DFT results

* solid Cr(C8H12BN)(CO)3 (C8H12BN has SMILES C1=CB2CCCCN2C=C1), molecular crystal, space group P21/c, Z = 4 in the primitive cell: rev-vdW-DF2 (remark: this method missed its lab check on differences between like compounds) ZPE(gas) − ZPE(crystal) -3.9 kJ/mol
* solid Ca(C9H10BN6)2 (C9H10BN6 has SMILES c1cnn([BH-](n2cccn2)n2cccn2)c1), molecular crystal, space group P21/c, 4 formula units per primitive cell, hypothetical packing copied from the Sr analogue: rev-vdW-DF2 (remark: this method missed its lab check on differences between like compounds) ZPE(gas) − ZPE(crystal) -5.7 kJ/mol
* sublimation Al2(hmds)2(Me)2(NH2)2(s) → Al2(hmds)2(Me)2(NH2)2(g), hypothetical molecular crystal built by substitution into the Ga analogue's structure, P21/c, 2 f.u. per primitive cell: rev-vdW-DF2 (remark: this method missed its lab check on differences between like compounds) ZPE(gas) − ZPE(crystal) -4.9 kJ/mol
* solid Mn(C4H11NO)(acac)2 (C4H11NO has SMILES CN(C)CCO), molecular crystal, space group P-1, 2 formula units per primitive cell: rev-vdW-DF2 (remark: this method missed its lab check on differences between like compounds) ZPE(gas) − ZPE(crystal) -4.0 kJ/mol